First-principles data

Within r2SCAN+U, Cs₄Pu₃O₁₀ (space group P1̄, #2) is found to have a V/N of 18.6 Å^3/atom.

Within r2SCAN, Zr₃Sb₅ (space group P4̄n2, #118) is found to have a V/N of 24.1 Å^3/atom.

C12H8Cl2N2O4S (space group P-1) was studied in r2SCAN+rVV10, where its V/N equals 11.6 Å^3/atom.

Within r2SCAN, Ni12IrZn3 (space group P4/mmm) is found to have a ρλ along the worst axis of 18.8 ×10⁻¹⁶ Ω m² and a degree of spin polarization of the current of 26 %.

Within r2SCAN, CaAl₂GeO₆ (space group R3̄, #148) is found to have a computed Eg^dir of 5.66 eV.

kotoite-type Ni₃(BO₃)₂ was studied in r2SCAN+U, where its density of states effective mass for electrons equals 20 mₑ, its Nc at 300 K equals 2.3e+21 cm^-3, its energy offset of the next same-spin conduction band equals 0.00 eV, its effective mass of holes equals 4.4 mₑ, its effective hole mass for density of states calculations equals 4.2 mₑ and its effective valence band density of states (300 K) equals 2.1e+20 cm^-3.

Within r2SCAN+rVV10, TlLuMnSe₃ (space group Cmcm, #63) is found to have a VB1–VB2 splitting in the spin channel of the VBM of 0.10 eV.

CoMn₂O₆ (space group C2/m, #12) was studied in r2SCAN+U+rVV10, where its ⟨q_Bader⟩(Co) equals 1.68 e, its ⟨q_Bader⟩(Mn) equals 2.00 e and its ⟨q_Bader⟩(O) equals -0.95 e.